bcc Mo Σ3 (112)[1-10] symmetric tilt grain boundary containing Mn solute (1 solute atom per 0.73 nm²) was studied in DFT-r2SCAN (remark: this method missed its lab check), where its E_seg,min (from a bulk Mo substitutional site, negative if bound) equals -0.08 eV.